Relaxed structures from a DFT study of an adlayer of N(CH3)2 on Al/Cu-terminated θ-CuAl2(101)

They can include metastable forms and reference structures, such as a clean host or a free molecule. Learned potentials proposed many of the starting structures, and made any amorphous part.

A slab (Al48C8Cu24H24N4), relaxed in rev-vdW-DF2 with the first 30 atoms held:
108
Lattice="12.0884 0 0 -3.0221 11.6434 0 0 0 25" pbc="T T F"
Al 3.979 2.763 6
Al 10.023 2.763 6
Al 0.957 6.644 6
Al 7.001 6.644 6
Al -2.065 10.525 6
Al 3.979 10.525 6
Cu 0 1.254 6.348
Cu 6.044 1.254 6.348
Cu 3.022 5.135 6.348
Cu 9.066 5.135 6.348
Cu 0 9.016 6.348
Cu 6.044 9.016 6.348
Al 0.957 3.626 6.696
Al 7.001 3.626 6.696
Al 3.979 7.507 6.696
Al 10.023 7.507 6.696
Al 0.957 11.388 6.696
Al 7.001 11.388 6.696
Al 2.065 1.235 7.896
Al 8.11 1.235 7.896
Al -0.957 5.116 7.896
Al 5.088 5.116 7.896
Al 2.065 8.997 7.896
Al 8.11 8.997 7.896
Cu 3.022 3.607 8.244
Cu 9.066 3.607 8.244
Cu 0 7.488 8.244
Cu 6.044 7.488 8.244
Cu 3.022 11.369 8.244
Cu 9.066 11.369 8.244
Al 5.061 2.086 8.599
Al 11.092 2.059 8.589
Al 2.064 5.969 8.594
Al 8.066 5.966 8.569
Al -0.958 9.837 8.608
Al 5.058 9.858 8.588
Al 0.956 3.585 9.705
Al 6.974 3.624 9.724
Al 10.037 7.432 9.746
Al 3.955 7.513 9.72
Al 6.999 11.327 9.821
Al 0.953 11.377 9.765
Cu -0.019 5.909 10.127
Cu 9.027 9.787 10.134
Cu 9.024 2.038 10.175
Cu 2.981 2.06 10.196
Cu 5.991 5.939 10.165
Cu 2.962 9.828 10.194
Al 1.022 0.446 10.459
Al 7.056 0.461 10.504
Al 10.067 4.329 10.483
Al 3.997 4.369 10.486
Al 0.974 8.223 10.451
Al 7.023 8.216 10.489
Al 5.101 2.006 11.535
Al 11.163 1.986 11.491
Al 8.107 5.832 11.509
Al 5.065 9.718 11.547
Al 2.005 5.818 11.637
Al -1.025 9.704 11.601
Cu 0.021 4.308 12.022
Cu 9.108 8.139 12.021
Cu 3.036 0.379 12.074
Cu 6.058 4.327 12.118
Cu 2.983 8.135 12.054
Cu 9.154 0.391 12.162
Al 7.747 2.641 12.226
Al 4.665 6.487 12.215
Al 1.655 2.579 12.317
Al -1.397 6.316 12.335
Al 1.576 10.236 12.298
Al 7.668 10.13 12.371
N 2.239 1.404 13.721
N 8.436 1.691 13.719
N 5.383 5.592 13.725
N 2.194 9.128 13.733
H 0.381 0.374 13.758
H 0.37 8.04 13.802
H 10.221 2.843 13.897
H 7.148 6.783 13.85
H 6.609 0.667 14.033
H 3.583 4.54 14.087
H 4.048 10.075 14.132
H 4.116 2.29 14.155
C 1.193 0.665 14.44
C 9.487 2.321 14.53
C 6.448 6.238 14.503
C 1.181 8.364 14.471
C 7.431 1.111 14.615
C 4.417 4.989 14.644
C 3.292 1.775 14.67
C 3.246 9.545 14.662
H 1.631 7.462 14.926
H -1.412 11.387 14.888
H 10.024 1.562 15.127
H 7.026 5.488 15.076
H 7.882 0.326 15.248
H 3.708 0.871 15.152
H 9.054 3.065 15.228
H 6.023 6.967 15.221
H 3.695 8.662 15.155
H 0.757 1.28 15.252
H 7 1.883 15.285
H 4.899 4.204 15.256
H 3.997 5.748 15.335
H 0.733 8.974 15.281
H 2.903 2.44 15.467
H 2.845 10.21 15.454

A slab (Al48C8Cu24H24N4), relaxed in rev-vdW-DF2 with the first 30 atoms held:
108
Lattice="12.0884 0 0 -3.0221 11.6434 0 0 0 25" pbc="T T F"
Al 3.979 2.763 6
Al 10.023 2.763 6
Al 0.957 6.644 6
Al 7.001 6.644 6
Al -2.065 10.525 6
Al 3.979 10.525 6
Cu 0 1.254 6.348
Cu 6.044 1.254 6.348
Cu 3.022 5.135 6.348
Cu 9.066 5.135 6.348
Cu 0 9.016 6.348
Cu 6.044 9.016 6.348
Al 0.957 3.626 6.696
Al 7.001 3.626 6.696
Al 3.979 7.507 6.696
Al 10.023 7.507 6.696
Al 0.957 11.388 6.696
Al 7.001 11.388 6.696
Al 2.065 1.235 7.896
Al 8.11 1.235 7.896
Al -0.957 5.116 7.896
Al 5.088 5.116 7.896
Al 2.065 8.997 7.896
Al 8.11 8.997 7.896
Cu 3.022 3.607 8.244
Cu 9.066 3.607 8.244
Cu 0 7.488 8.244
Cu 6.044 7.488 8.244
Cu 3.022 11.369 8.244
Cu 9.066 11.369 8.244
Al 5.057 2.095 8.577
Al 11.124 2.079 8.608
Al 2.079 5.969 8.617
Al 8.066 5.952 8.582
Al -0.985 9.837 8.59
Al 5.054 9.835 8.594
Al 0.953 3.596 9.711
Al 0.929 11.384 9.726
Al 6.987 11.351 9.701
Al 6.998 3.562 9.796
Al 10.016 7.44 9.79
Al 3.975 7.495 9.764
Cu 9.052 2.045 10.132
Cu -0.02 5.921 10.142
Cu 2.972 2.05 10.172
Cu 5.997 5.907 10.172
Cu 2.977 9.828 10.186
Cu 9.026 9.8 10.159
Al 0.92 0.53 10.51
Al 7.059 0.467 10.484
Al 10.091 4.33 10.473
Al 3.984 4.367 10.503
Al 1.042 8.198 10.469
Al 7.038 8.226 10.504
Al 5.087 1.938 11.503
Al 8.116 5.825 11.482
Al -0.954 9.735 11.468
Al 5.138 9.779 11.532
Al 11.07 2.014 11.73
Al 2.027 5.849 11.678
Cu 9.098 0.432 12.022
Cu 0.01 4.31 12.038
Cu 2.96 0.407 12.089
Cu 6.057 4.222 12.122
Cu 9.073 8.137 12.11
Cu 3.081 8.184 12.11
Al 1.612 10.335 12.249
Al 1.809 2.76 12.287
Al 4.789 6.514 12.262
Al 7.92 10.559 12.261
Al 7.727 2.451 12.372
Al -1.392 6.31 12.368
N 2.352 1.637 13.739
N 5.394 5.474 13.742
N 2.296 9.324 13.713
N 8.428 9.418 13.712
H 0.583 8.084 13.9
H 0.378 0.881 14.017
H 4.362 2.28 14.042
H 7.356 6.264 13.994
H 6.448 8.671 13.951
H -1.663 10.079 14.043
H 3.981 10.595 13.991
H 3.454 4.658 14.058
C 1.349 8.558 14.533
C 1.237 1.232 14.609
C 3.517 1.853 14.604
C 4.315 5.032 14.633
C 6.553 5.795 14.582
C 7.292 9.027 14.561
C 9.577 9.646 14.596
C 3.293 9.966 14.58
H 3.851 0.893 15.041
H 6.961 4.876 15.041
H -2.177 8.69 15.041
H 1.875 7.76 15.089
H 3.893 9.207 15.115
H 0.896 2.078 15.236
H 7.596 8.222 15.249
H 6.939 9.882 15.17
H 1.56 0.419 15.279
H 4.676 4.229 15.297
H 3.962 5.866 15.273
H 0.838 9.21 15.27
H 2.804 10.611 15.337
H 3.268 2.537 15.437
H 6.266 6.488 15.396
H 9.31 10.333 15.42

A slab (Al48C8Cu24H24N4), relaxed in rev-vdW-DF2 with the first 30 atoms held:
108
Lattice="12.0884 0 0 -3.0221 11.6434 0 0 0 25" pbc="T T F"
Al 3.979 2.763 6
Al 10.023 2.763 6
Al 0.957 6.644 6
Al 7.001 6.644 6
Al -2.065 10.525 6
Al 3.979 10.525 6
Cu 0 1.254 6.348
Cu 6.044 1.254 6.348
Cu 3.022 5.135 6.348
Cu 9.066 5.135 6.348
Cu 0 9.016 6.348
Cu 6.044 9.016 6.348
Al 0.957 3.626 6.696
Al 7.001 3.626 6.696
Al 3.979 7.507 6.696
Al 10.023 7.507 6.696
Al 0.957 11.388 6.696
Al 7.001 11.388 6.696
Al 2.065 1.235 7.896
Al 8.11 1.235 7.896
Al -0.957 5.116 7.896
Al 5.088 5.116 7.896
Al 2.065 8.997 7.896
Al 8.11 8.997 7.896
Cu 3.022 3.607 8.244
Cu 9.066 3.607 8.244
Cu 0 7.488 8.244
Cu 6.044 7.488 8.244
Cu 3.022 11.369 8.244
Cu 9.066 11.369 8.244
Al 11.083 2.048 8.591
Al 5.067 2.079 8.612
Al 2.038 5.967 8.608
Al 8.082 5.969 8.589
Al -0.965 9.851 8.584
Al 5.09 9.859 8.589
Al 0.962 3.574 9.658
Al 3.969 7.496 9.687
Al 10.027 7.469 9.723
Al 6.991 3.625 9.76
Al 0.969 11.323 9.807
Al 7.004 11.323 9.825
Cu 3.004 9.807 10.129
Cu 9.032 9.804 10.113
Cu 2.985 2.044 10.195
Cu 9.011 2.04 10.187
Cu -0.036 5.947 10.202
Cu 6.005 5.944 10.173
Al 1.022 0.431 10.46
Al 7.067 0.429 10.489
Al 10.053 4.346 10.523
Al 3.998 4.382 10.505
Al 0.98 8.263 10.46
Al 6.986 8.258 10.474
Al 5.087 1.991 11.523
Al 11.145 1.964 11.504
Al 8.159 5.893 11.523
Al 2.049 5.895 11.628
Al -1.026 9.672 11.62
Al 5.003 9.689 11.692
Cu 0.07 4.257 11.923
Cu 9.073 8.169 11.949
Cu 2.994 8.196 12.012
Cu 3.068 0.331 12.089
Cu 9.156 0.373 12.14
Cu 6.078 4.348 12.125
Al 4.733 6.604 12.249
Al 1.645 2.502 12.296
Al 7.663 2.54 12.255
Al -1.197 6.586 12.435
Al 7.653 10.124 12.37
Al 1.611 10.153 12.385
N 2.241 1.367 13.719
N 8.37 1.553 13.719
N 5.421 5.61 13.717
H 0.409 0.293 13.769
H 6.676 0.295 13.943
H 7.223 6.737 13.894
H 10.032 2.864 13.959
H 3.596 4.583 14.037
H 4.09 2.316 14.136
H 0.812 5.268 14.244
N -0.869 6.542 14.231
C 1.213 0.614 14.449
C 6.495 6.205 14.527
C 7.438 0.792 14.562
C 9.362 2.232 14.566
C 4.421 5.023 14.616
H 9.586 7.827 14.609
C 3.285 1.783 14.661
C 0.173 5.832 14.943
H -1.37 11.354 14.912
H 7.98 0.013 15.13
H 9.983 1.496 15.108
H 7.037 5.424 15.092
H 3.732 0.899 15.152
H 4.879 4.231 15.236
C -1.717 7.277 15.153
H 0.761 1.23 15.251
H 6.923 1.453 15.288
H 8.866 2.883 15.313
H 3.996 5.788 15.294
H 6.083 6.935 15.251
H 2.876 2.447 15.449
H 0.819 6.529 15.515
H -0.249 5.102 15.667
H -1.13 8.017 15.736
H 9.879 6.6 15.883

A slab (Al48C10Cu24H30N5), relaxed in rev-vdW-DF2 with the first 30 atoms held:
117
Lattice="12.0884 0 0 -3.0221 11.6434 0 0 0 25" pbc="T T F"
Al 3.979 2.763 6
Al 10.023 2.763 6
Al 0.957 6.644 6
Al 7.001 6.644 6
Al -2.065 10.525 6
Al 3.979 10.525 6
Cu 0 1.254 6.348
Cu 6.044 1.254 6.348
Cu 3.022 5.135 6.348
Cu 9.066 5.135 6.348
Cu 0 9.016 6.348
Cu 6.044 9.016 6.348
Al 0.957 3.626 6.696
Al 7.001 3.626 6.696
Al 3.979 7.507 6.696
Al 10.023 7.507 6.696
Al 0.957 11.388 6.696
Al 7.001 11.388 6.696
Al 2.065 1.235 7.896
Al 8.11 1.235 7.896
Al -0.957 5.116 7.896
Al 5.088 5.116 7.896
Al 2.065 8.997 7.896
Al 8.11 8.997 7.896
Cu 3.022 3.607 8.244
Cu 9.066 3.607 8.244
Cu 0 7.488 8.244
Cu 6.044 7.488 8.244
Cu 3.022 11.369 8.244
Cu 9.066 11.369 8.244
Al 5.057 2.082 8.583
Al 11.097 2.077 8.583
Al 2.061 5.962 8.601
Al 8.078 5.971 8.579
Al -0.986 9.831 8.601
Al 5.067 9.845 8.615
Al 0.944 3.587 9.693
Al 6.966 3.618 9.699
Al 3.954 7.488 9.74
Al 6.983 11.375 9.75
Al 10.02 7.44 9.8
Al 0.946 11.366 9.752
Cu -0.029 5.919 10.131
Cu 2.987 2.041 10.162
Cu 9.03 2.058 10.17
Cu 5.99 5.928 10.16
Cu 2.975 9.823 10.201
Cu 9.015 9.791 10.168
Al 1.005 0.467 10.49
Al 7.072 0.466 10.492
Al 10.071 4.339 10.473
Al 3.972 4.384 10.487
Al 1.02 8.2 10.456
Al 7.03 8.228 10.501
Al 5.104 1.98 11.494
Al 11.191 2.01 11.513
Al 8.086 5.802 11.513
Al -0.961 9.722 11.489
Al 2.02 5.835 11.648
Al 5.111 9.765 11.559
Cu 0.025 4.306 12.015
Cu 3.014 0.402 12.102
Cu 9.126 0.45 12.135
Cu 5.976 4.281 12.088
Cu 3.032 8.129 12.079
Cu 9.072 8.102 12.12
Al 7.749 2.684 12.215
Al 1.859 2.789 12.263
Al 4.834 6.585 12.263
Al 1.611 10.274 12.301
Al 7.85 10.44 12.263
Al -1.408 6.27 12.368
N 2.37 1.651 13.719
N 8.426 1.732 13.718
N 2.211 9.145 13.733
N 8.395 9.358 13.741
N 5.359 5.511 13.756
H 0.383 8.064 13.778
H 0.401 0.872 13.937
H 10.217 2.873 13.905
H 6.604 0.698 14.02
H 3.378 4.775 14.027
H 6.439 8.561 13.994
H -1.715 10.079 14.047
H 4.357 2.33 14.063
H 7.367 6.158 14.059
H 4.057 10.095 14.151
C 9.481 2.346 14.533
C 1.183 8.392 14.46
C 7.421 1.144 14.606
C 1.238 1.229 14.556
C 3.51 1.888 14.61
C 4.242 5.112 14.62
C 6.522 5.731 14.62
C 7.28 8.937 14.597
C 9.539 9.639 14.614
C 3.249 9.566 14.675
H 1.62 7.491 14.93
H 3.851 0.935 15.058
H 10.015 1.578 15.124
H 6.857 4.774 15.062
H -2.188 8.705 15.083
H 1.552 0.416 15.231
H 7.874 0.357 15.237
H 0.871 2.068 15.181
H 9.054 3.086 15.241
H 3.692 8.685 15.179
H 6.91 9.782 15.214
H 6.985 1.91 15.281
H 4.554 4.295 15.29
H 3.91 5.959 15.255
H 7.609 8.14 15.284
H 0.725 9.009 15.259
H 3.231 2.571 15.435
H 9.257 10.341 15.422
H 6.271 6.417 15.451
H 2.838 10.235 15.459

A slab (Al48C10Cu24H30N5), relaxed in rev-vdW-DF2 with the first 30 atoms held:
117
Lattice="12.0884 0 0 -3.0221 11.6434 0 0 0 25" pbc="T T F"
Al 3.979 2.763 6
Al 10.023 2.763 6
Al 0.957 6.644 6
Al 7.001 6.644 6
Al -2.065 10.525 6
Al 3.979 10.525 6
Cu 0 1.254 6.348
Cu 6.044 1.254 6.348
Cu 3.022 5.135 6.348
Cu 9.066 5.135 6.348
Cu 0 9.016 6.348
Cu 6.044 9.016 6.348
Al 0.957 3.626 6.696
Al 7.001 3.626 6.696
Al 3.979 7.507 6.696
Al 10.023 7.507 6.696
Al 0.957 11.388 6.696
Al 7.001 11.388 6.696
Al 2.065 1.235 7.896
Al 8.11 1.235 7.896
Al -0.957 5.116 7.896
Al 5.088 5.116 7.896
Al 2.065 8.997 7.896
Al 8.11 8.997 7.896
Cu 3.022 3.607 8.244
Cu 9.066 3.607 8.244
Cu 0 7.488 8.244
Cu 6.044 7.488 8.244
Cu 3.022 11.369 8.244
Cu 9.066 11.369 8.244
Al 5.061 2.085 8.604
Al 11.103 2.084 8.595
Al 2.067 5.965 8.602
Al 8.079 5.975 8.583
Al -1.01 9.809 8.576
Al 5.06 9.846 8.598
Al 0.958 11.332 9.644
Al 0.973 3.582 9.741
Al 6.97 3.63 9.714
Al 6.97 11.383 9.72
Al 10.017 7.446 9.815
Al 3.981 7.492 9.765
Cu -0.04 5.918 10.116
Cu 2.963 2.054 10.2
Cu 9.005 2.058 10.164
Cu 5.989 5.946 10.185
Cu 2.986 9.812 10.188
Cu 9.017 9.795 10.168
Al 1.031 8.191 10.45
Al 0.969 0.447 10.511
Al 7.014 0.484 10.481
Al 3.997 4.36 10.456
Al 10.038 4.351 10.466
Al 7.05 8.225 10.508
Al 11.121 1.979 11.522
Al 8.09 5.845 11.54
Al -0.932 9.713 11.475
Al 5.095 9.761 11.541
Al 5.037 1.953 11.616
Al 1.988 5.803 11.627
Cu 3.078 0.356 11.904
Cu 0.015 4.27 11.956
Cu 9.066 0.445 12.114
Cu 6.017 4.266 12.059
Cu 3.033 8.127 12.072
Al 7.69 2.61 12.218
Cu 9.149 8.159 12.167
Al 7.75 10.418 12.21
Al 4.624 6.376 12.29
Al 1.654 10.287 12.294
Al -1.397 6.254 12.364
Al 1.608 2.455 12.482
N 8.386 1.693 13.726
N 5.288 5.314 13.733
N 2.226 9.141 13.724
N 8.45 9.498 13.715
H 0.367 8.111 13.754
H -1.862 10.667 13.834
H 10.159 2.864 13.868
H 3.463 4.231 13.904
H 6.577 0.647 14.069
H 7.152 6.277 14.06
H 6.623 8.492 14.081
H 4.097 10.035 14.163
N 1.767 2.308 14.303
H 3.279 0.839 14.361
C 1.179 8.399 14.438
C 9.454 2.318 14.515
C 4.294 4.586 14.529
C -2.584 10.161 14.494
C 7.407 1.094 14.636
H 0.3 3.79 14.63
C 6.369 5.746 14.62
C 7.454 8.947 14.639
C 3.273 9.517 14.676
H 1.594 7.475 14.884
C 2.645 1.43 15.045
H 4.761 3.705 15.007
H 10.025 1.555 15.077
H 6.84 4.869 15.105
H -2.033 9.427 15.111
H 9.037 3.042 15.243
C 0.961 3.115 15.199
H 3.692 8.614 15.16
H 9.073 10.926 15.17
H 7.879 0.309 15.254
H 6.982 1.856 15.321
H 3.879 5.23 15.33
H 7.909 8.177 15.288
H 0.742 9.011 15.252
H 7.037 9.74 15.293
H 5.99 6.415 15.418
H 2.878 10.18 15.471
H 2.076 0.717 15.679
H 3.314 1.999 15.726
H 0.33 2.487 15.863
H 1.596 3.746 15.858

A slab (Al48C10Cu24H30N5), relaxed in rev-vdW-DF2 with the first 30 atoms held:
117
Lattice="12.0884 0 0 -3.0221 11.6434 0 0 0 25" pbc="T T F"
Al 3.979 2.763 6
Al 10.023 2.763 6
Al 0.957 6.644 6
Al 7.001 6.644 6
Al -2.065 10.525 6
Al 3.979 10.525 6
Cu 0 1.254 6.348
Cu 6.044 1.254 6.348
Cu 3.022 5.135 6.348
Cu 9.066 5.135 6.348
Cu 0 9.016 6.348
Cu 6.044 9.016 6.348
Al 0.957 3.626 6.696
Al 7.001 3.626 6.696
Al 3.979 7.507 6.696
Al 10.023 7.507 6.696
Al 0.957 11.388 6.696
Al 7.001 11.388 6.696
Al 2.065 1.235 7.896
Al 8.11 1.235 7.896
Al -0.957 5.116 7.896
Al 5.088 5.116 7.896
Al 2.065 8.997 7.896
Al 8.11 8.997 7.896
Cu 3.022 3.607 8.244
Cu 9.066 3.607 8.244
Cu 0 7.488 8.244
Cu 6.044 7.488 8.244
Cu 3.022 11.369 8.244
Cu 9.066 11.369 8.244
Al 5.053 2.082 8.588
Al 11.088 2.066 8.584
Al 2.058 5.965 8.592
Al 8.047 5.953 8.555
Al -0.989 9.836 8.611
Al 5.081 9.86 8.624
Al 0.955 3.583 9.702
Al 6.959 3.621 9.704
Al 10.044 7.405 9.678
Al 3.95 7.513 9.719
Al 0.941 11.378 9.752
Al 6.998 11.37 9.834
Cu -0.017 5.9 10.122
Cu 9.012 2.05 10.165
Cu 2.98 2.06 10.185
Cu 5.976 5.931 10.161
Cu 2.952 9.83 10.191
Cu 8.98 9.813 10.214
Al 0.976 8.213 10.445
Al 1.009 0.47 10.459
Al 7.037 0.477 10.491
Al 10.073 4.321 10.468
Al 3.98 4.373 10.489
Al 6.99 8.206 10.51
Al 5.094 2.018 11.525
Al 11.151 1.987 11.505
Al 8.093 5.785 11.503
Al -1.01 9.718 11.546
Al 5.054 9.739 11.558
Al 1.989 5.816 11.655
Cu 9.141 8.055 11.882
Cu 0.016 4.292 12.014
Cu 3.028 0.392 12.074
Cu 9.096 0.417 12.123
Cu 6.034 4.33 12.123
Cu 2.971 8.145 12.059
Al 7.753 2.679 12.205
Al 4.653 6.499 12.207
Al 1.679 2.607 12.302
Al -1.404 6.26 12.335
Al 1.56 10.244 12.287
Al 7.663 10.156 12.456
N 2.27 1.459 13.717
N 8.383 1.725 13.723
N 5.378 5.622 13.723
N 2.164 9.142 13.729
H 0.403 0.439 13.805
H 7.12 6.845 13.803
H 0.366 8.015 13.789
H 10.202 2.822 13.91
H 6.509 0.778 14.02
H 4.162 2.331 14.121
H 3.582 4.576 14.125
H 3.975 10.162 14.123
H -2.293 8.936 14.243
N 7.897 9.863 14.255
C 1.22 0.759 14.467
C 9.428 2.359 14.542
C 6.447 6.289 14.475
C 1.157 8.371 14.466
C 7.304 1.263 14.606
C 3.34 1.826 14.648
C 4.423 5.035 14.665
C 3.198 9.598 14.658
H 6.084 10.829 14.681
H 1.618 7.488 14.946
C 8.967 9.163 14.934
H 7.053 5.554 15.038
H -1.383 11.502 14.953
H 3.754 0.919 15.131
H 9.917 1.618 15.2
H 6.854 2.113 15.157
H 8.998 3.156 15.183
H 6.022 7.012 15.199
H 3.687 8.736 15.15
C 6.876 10.271 15.199
H 0.792 1.409 15.257
H 4.912 4.261 15.285
H 4.012 5.806 15.347
H 0.682 8.987 15.257
H 7.68 0.545 15.356
H 2.967 2.498 15.446
H 8.629 8.198 15.368
H 2.772 10.248 15.45
H 6.408 9.403 15.712
H 9.371 9.768 15.773
H 7.297 10.925 15.993

A slab (Al48C10Cu24H30N5), relaxed in rev-vdW-DF2 with the first 30 atoms held:
117
Lattice="12.0884 0 0 -3.0221 11.6434 0 0 0 25" pbc="T T F"
Al 3.979 2.763 6
Al 10.023 2.763 6
Al 0.957 6.644 6
Al 7.001 6.644 6
Al -2.065 10.525 6
Al 3.979 10.525 6
Cu 0 1.254 6.348
Cu 6.044 1.254 6.348
Cu 3.022 5.135 6.348
Cu 9.066 5.135 6.348
Cu 0 9.016 6.348
Cu 6.044 9.016 6.348
Al 0.957 3.626 6.696
Al 7.001 3.626 6.696
Al 3.979 7.507 6.696
Al 10.023 7.507 6.696
Al 0.957 11.388 6.696
Al 7.001 11.388 6.696
Al 2.065 1.235 7.896
Al 8.11 1.235 7.896
Al -0.957 5.116 7.896
Al 5.088 5.116 7.896
Al 2.065 8.997 7.896
Al 8.11 8.997 7.896
Cu 3.022 3.607 8.244
Cu 9.066 3.607 8.244
Cu 0 7.488 8.244
Cu 6.044 7.488 8.244
Cu 3.022 11.369 8.244
Cu 9.066 11.369 8.244
Al 5.055 2.083 8.588
Al 11.09 2.067 8.585
Al 2.059 5.965 8.592
Al 8.049 5.954 8.554
Al -0.987 9.838 8.611
Al 5.082 9.86 8.625
Al 0.955 3.584 9.701
Al 6.961 3.622 9.703
Al 10.045 7.405 9.677
Al 3.95 7.512 9.718
Al 0.944 11.379 9.753
Al 6.999 11.372 9.833
Cu -0.015 5.902 10.123
Cu 2.984 2.062 10.184
Cu 9.015 2.051 10.165
Cu 5.979 5.931 10.16
Cu 2.955 9.831 10.191
Cu 8.984 9.815 10.213
Al 0.979 8.214 10.446
Al 1.013 0.472 10.462
Al 7.041 0.478 10.491
Al 10.077 4.321 10.468
Al 3.982 4.376 10.492
Al 6.993 8.208 10.51
Al 5.1 2.022 11.522
Al 11.157 1.989 11.507
Al 8.097 5.787 11.5
Al -1.005 9.723 11.545
Al 5.059 9.742 11.56
Al 1.995 5.82 11.656
Cu 9.145 8.057 11.881
Cu 0.018 4.296 12.015
Cu 3.035 0.397 12.077
Cu 9.099 0.421 12.123
Cu 6.036 4.335 12.126
Cu 2.974 8.147 12.059
Al 7.757 2.684 12.206
Al 4.671 6.515 12.207
Al 1.689 2.619 12.298
Al -1.402 6.262 12.336
Al 1.565 10.247 12.289
Al 7.678 10.17 12.451
N 2.291 1.482 13.717
N 8.391 1.728 13.723
N 5.395 5.643 13.725
N 2.171 9.144 13.73
H 0.431 0.453 13.832
H 7.153 6.847 13.793
H 0.373 8.017 13.792
H 10.209 2.826 13.909
H 6.517 0.781 14.019
H 4.179 2.376 14.096
H 3.587 4.624 14.145
H 3.981 10.164 14.121
H -2.248 8.985 14.228
N 7.927 9.88 14.249
C 1.248 0.79 14.484
C 9.436 2.361 14.542
C 6.475 6.302 14.469
C 1.164 8.373 14.469
C 7.314 1.262 14.606
C 3.367 1.865 14.634
C 4.438 5.074 14.676
C 3.206 9.6 14.658
H 6.1 10.815 14.685
H 1.627 7.489 14.947
C 9.011 9.195 14.922
H 7.075 5.563 15.034
H -1.346 11.545 14.983
H 3.794 0.966 15.118
H 3.696 8.738 15.149
H 9.927 1.618 15.197
H 6.865 2.11 15.163
H 9.006 3.155 15.185
H 6.062 7.034 15.192
C 6.905 10.271 15.198
H 0.821 1.452 15.264
H 4.92 4.298 15.299
H 0.692 8.988 15.261
H 7.691 0.54 15.351
H 2.995 2.538 15.431
H 4.042 5.856 15.356
H 8.691 8.223 15.354
H 2.781 10.25 15.45
H 6.455 9.396 15.714
H 9.407 9.805 15.761
H 7.319 10.932 15.99

A slab (Al48C12Cu24H36N6), relaxed in rev-vdW-DF2 with the first 30 atoms held:
126
Lattice="12.0884 0 0 -3.0221 11.6434 0 0 0 25" pbc="T T F"
Al 3.979 2.763 6
Al 10.023 2.763 6
Al 0.957 6.644 6
Al 7.001 6.644 6
Al -2.065 10.525 6
Al 3.979 10.525 6
Cu 0 1.254 6.348
Cu 6.044 1.254 6.348
Cu 3.022 5.135 6.348
Cu 9.066 5.135 6.348
Cu 0 9.016 6.348
Cu 6.044 9.016 6.348
Al 0.957 3.626 6.696
Al 7.001 3.626 6.696
Al 3.979 7.507 6.696
Al 10.023 7.507 6.696
Al 0.957 11.388 6.696
Al 7.001 11.388 6.696
Al 2.065 1.235 7.896
Al 8.11 1.235 7.896
Al -0.957 5.116 7.896
Al 5.088 5.116 7.896
Al 2.065 8.997 7.896
Al 8.11 8.997 7.896
Cu 3.022 3.607 8.244
Cu 9.066 3.607 8.244
Cu 0 7.488 8.244
Cu 6.044 7.488 8.244
Cu 3.022 11.369 8.244
Cu 9.066 11.369 8.244
Al 5.06 2.08 8.594
Al 11.103 2.079 8.594
Al 2.037 5.96 8.595
Al 8.082 5.961 8.594
Al -0.984 9.842 8.594
Al 5.059 9.841 8.594
Al 0.928 3.601 9.724
Al 6.973 3.602 9.724
Al 3.95 7.482 9.724
Al 9.996 7.484 9.724
Al 0.93 11.365 9.724
Al 6.972 11.363 9.724
Cu 2.981 2.045 10.165
Cu 9.025 2.045 10.166
Cu -0.042 5.926 10.166
Cu 6.003 5.926 10.164
Cu 2.981 9.807 10.166
Cu 9.025 9.807 10.165
Al 1.004 0.471 10.486
Al 7.047 0.47 10.485
Al 4.025 4.353 10.486
Al 10.069 4.351 10.485
Al 1.003 8.233 10.485
Al 7.047 8.234 10.486
Al 5.115 1.981 11.517
Al 11.158 1.979 11.519
Al 2.092 5.86 11.52
Al 8.136 5.863 11.517
Al -0.93 9.744 11.517
Al 5.114 9.742 11.52
Cu 3.011 0.399 12.102
Cu 9.053 0.395 12.1
Cu -0.014 4.276 12.101
Cu 6.033 4.28 12.102
Cu 3.009 8.158 12.101
Cu 9.055 8.161 12.102
Al 1.825 2.732 12.254
Al 7.861 2.724 12.255
Al -1.206 6.604 12.255
Al 4.848 6.614 12.253
Al 1.815 10.484 12.255
Al 7.87 10.495 12.254
N 2.352 1.644 13.74
N 8.388 1.632 13.741
N -0.682 5.512 13.741
N 5.372 5.525 13.741
N 2.341 9.393 13.74
N 8.395 9.406 13.741
H 0.395 0.85 13.977
H 6.43 0.836 13.97
H 3.413 4.735 13.976
H 9.448 4.716 13.968
H 0.385 8.593 13.968
H 6.436 8.615 13.975
H 10.367 2.333 14.068
H 4.331 2.35 14.061
H 1.297 6.21 14.071
H 7.352 6.227 14.063
H -1.713 10.107 14.063
H 4.319 10.098 14.069
C 1.231 1.224 14.587
C 7.264 1.21 14.583
C 3.493 1.905 14.619
C 9.527 1.89 14.623
C 4.248 5.109 14.586
C 10.28 5.091 14.582
C 0.455 5.769 14.625
C 6.513 5.785 14.621
C 1.218 8.968 14.582
C 7.271 8.988 14.586
C 3.479 9.654 14.624
C 9.536 9.665 14.621
H 9.879 0.945 15.082
H 3.849 0.963 15.079
H 0.805 4.824 15.086
H 6.866 4.842 15.082
H -2.2 8.722 15.082
H 3.832 8.711 15.085
H 0.857 2.068 15.204
H 6.888 2.053 15.2
H 9.903 5.935 15.196
H 3.875 5.955 15.2
H 0.839 9.81 15.199
H 6.898 9.834 15.201
H 1.553 0.425 15.275
H 7.585 0.41 15.271
H 4.568 4.311 15.277
H 10.6 4.293 15.273
H 1.54 8.169 15.27
H 7.592 8.19 15.276
H 3.213 2.596 15.439
H 9.246 2.579 15.444
H 0.174 6.46 15.444
H 6.233 6.476 15.44
H 3.196 10.344 15.442
H 9.256 10.357 15.44
